- (131)-oriented orthorhombic MgRhCu₄ surface (space group Cmmm): RPBE E_ad of C using RPBE 2.54 eV
- (100)-oriented orthorhombic EuNi₂Ga₃ surface (space group Cmcm): RPBE E_ad of C using RPBE 2.52 eV